{"compound": "GeSb2Te4 (GST124)", "space_group": "#166", "system": "+1% biaxial strain in the (10-10) plane", "method": "PBE", "remark": "doubtful", "density of states within about 0.2 eV of the Fermi energy [states/eV per atom]": 0.285}
{"compound": "Be2BiCl", "space_group": "P3m1", "method": "LDA", "density of states within about 0.2 eV of the Fermi energy [states/eV per atom]": 0.129}
{"compound": "ordered TiSi0.5Ge0.5", "space_group": "#47", "method": "r2SCAN", "density of states within about 0.2 eV of the Fermi energy [states/eV per atom]": 0.540}
{"compound": "V2ThH2", "space_group": "#191", "method": "r²SCAN+rVV10", "density of states within about 0.2 eV of the Fermi energy [states/eV per atom]": 0.848}
{"compound": "SiC (silicon carbide)", "space_group": "#156", "method": "PBEsol", "density of states within about 0.2 eV of the Fermi energy [states/eV per atom]": 0.225}
{"compound": "LiAl (lithium aluminide)", "space_group": "#123", "method": "PBE+D3(BJ)", "density of states within about 0.2 eV of the Fermi energy [states/eV per atom]": 0.259, "mean magnitude of the group velocity on the Fermi surface [10⁵ m/s]": 10.95}
{"compound": "MoTaS4", "space_group": "#187", "system": "-1% biaxial strain in the (0001) plane", "method": "optB88-vdW", "density of states within about 0.2 eV of the Fermi energy [states/eV per atom]": 0.392}
{"compound": "NbAuLi2O4", "space_group": "#187", "method": "PBEsol", "density of states within about 0.2 eV of the Fermi energy [states/eV per atom]": 0.238}
{"compound": "ordered W0.5Mo0.5Te2", "system": "sheet, +0.75% biaxial strain in its plane", "method": "PBE", "density of states within about 0.2 eV of the Fermi energy [states/eV per atom]": 0.179}
{"compound": "Cu3NbTi2", "space_group": "#156", "system": "at 15 GPa", "method": "PBE", "remark": "doubtful: the k-mesh, or the interpolation on it, may be too coarse", "density of states within about 0.2 eV of the Fermi energy [states/eV per atom]": 0.949}
{"compound": "CoPd3GeSi3", "space_group": "Pm", "system": "at 2 GPa", "method": "PBEsol", "density of states within about 0.2 eV of the Fermi energy [states/eV per atom]": 0.295}
{"compound": "Sn2PbSrSe6", "space_group": "#123", "method": "LAK", "density of states within about 0.2 eV of the Fermi energy [states/eV per atom]": 0.369}
{"compound": "CoIrNi2Si4", "space_group": "Pm", "method": "PBEsol", "density of states within about 0.2 eV of the Fermi energy [states/eV per atom]": 0.350}
{"compound": "WNbS2Se2", "space_group": "#187", "system": "+1.5% uniaxial strain along [0001]", "method": "PBE+D3(BJ)", "density of states within about 0.2 eV of the Fermi energy [states/eV per atom]": 0.479, "ΔE vs. the undeformed cell [meV atom⁻¹]": 0.641, "σ (uniaxial, tension positive) [GPa]": 0.881}
{"compound": "Cd4RbAs3", "space_group": "#166", "system": "+2% biaxial strain in the (0001) plane, other dimensions held", "method": "PBE", "remark": "doubtful", "density of states within about 0.2 eV of the Fermi energy [states/eV per atom]": 0.044}
{"compound": "AlSc3N", "space_group": "#221", "experiment": "Young's modulus = 249 GPa (cubic)", "method": "PBE", "density of states within about 0.2 eV of the Fermi energy [states/eV per atom]": 0.479, "polycrystalline shear modulus in the Voigt-Reuss-Hill approximation [GPa]": 86.02, "E_Hill [GPa]": 204.4, "elastic tensor component C11 [GPa]": 226.0, "elastic tensor component C12 [GPa]": 50.81, "elastic tensor component C44 [GPa]": 85.00}